Calculated properties

- reaction Al(CH3CH(CH2)CH3)2(Me-amd)* → Al(CH3CH(CH2)CH3)(Me-amd)* + CH3CH(CH2)CH3* on Al-terminated NiAl(100), Me-amd: N,N'-dimethylacetamidinate: harmonic transition-state theory on optB88-vdW//rev-vdW-DF2 (remark: the same calculation in rev-vdW-DF2 missed its lab check on barriers; the saddle is mainly another motion than the bond's breaking) log₁₀ of the forward rate constant kf (s⁻¹) at 200 °C 11.3, log₁₀ of the forward rate constant kf (s⁻¹) at 300 °C 11.6, log₁₀ of the forward rate constant kf (s⁻¹) at 400 °C 11.7, log10 of the reverse reaction rate per site in s⁻¹ at unit coverages and 300 °C 2.7, log10 of the reaction probability per incident gas molecule at 300 °C 0.0
- the reaction ZrCl4* + Al* → ZrCl3* + AlCl* on Al-terminated D023-ZrAl3(110): optB88-vdW//rev-vdW-DF2 (remark: this method puts whole depositions too far uphill) energy of reaction with all species adsorbed separately 0.82 eV
- gas-phase dissociative ionization e⁻ + Ni(OH)(dmap) → Ni(dmap)⁺ + OH + 2 e⁻, dmap: 1-dimethylamino-2-propoxo: ωB97M-V//ωB97X-D3(BJ) (remark: not checked against measurements) thermodynamic threshold energy at 0 K 10.56 eV
- polar orthorhombic (Pca21) Hf0.5Zr0.5O2 with uncompensated vacancies on 1.56% of the O sites, (001) film at +2% biaxial strain, one quasi-random Hf16Zr16O63 cell, uniform polarization reversal with oxygen crossing the cation planes, through Pbcm: r2SCAN meta-GGA (remark: the same calculation in r2SCAN+rVV10 missed its lab check; real films switch at far lower fields) Ec (intrinsic, max. path slope, forward) 15.3 MV/cm, Ec,int from the path's maximum slope, backward direction 15.3 MV/cm
- reaction ZrCp2Cl2* + SiH3* → ZrCp2Cl* + SiH3Cl* on Si-terminated ZrSi2(021) (axes c < a < b): RPBE//rev-vdW-DF2 (remark: the barrier may be far too high, as the path may not begin at the reactant's lowest pose) reaction barrier referenced to the separately adsorbed reactants 1.40 eV
- alpha-quartz SiO2 (P3221), interstitial B, net spin 0 μB at charge -1 and 1 μB at charge -2, in a metastable form at charge -2: HSE06 + one-dimensional multiphonon theory (remark: the repulsion is overstated; such values missed their lab check badly, and real capture can be far faster) electron capture cross-section σn at 300 K via direct multiphonon emission, defect charge q = -1 before capture 4.1e-24 cm², electron capture cross-section σn at 450 K via direct multiphonon emission, defect charge q = -1 before capture 1.1e-22 cm², direct multiphonon rate coefficient for electron capture at T = 300 K into the defect with initial charge q = -1 6.9e-17 cm³/s, Ea of the electron capture cross section around 300 K, defect initially in charge state -1 0.23 eV
- GaAs (F4̄3m), Ni_i at the Ga core of the perfect 60° dislocation, Burgers vector 1/2⟨110⟩, line along ⟨110⟩, glide plane (111), core structure: glide set, with a 5/7 ring and a single period, one defect per 16.0 Å of line: r2SCAN meta-GGA (remark: this method missed its lab check in Si) defect–dislocation binding energy for q = 0, positive for attraction 0.85 eV
- baddeleyite (ZrO₂), yttrium–hydrogen complex (Y_{Zr}–Hᵢ), charge -1, spin 1/2, about C1 symmetry, nucleus: Zr with 7 O at 2.14 to 2.26 Å and 1 H at 2.35 Å, with the most spin: DD-PBE0 on HSE06 geometries (remark: not checked against measurements; this charge is never the stable one; the sign means little, as η is near 1) CQ(⁹¹Zr) 10.3 MHz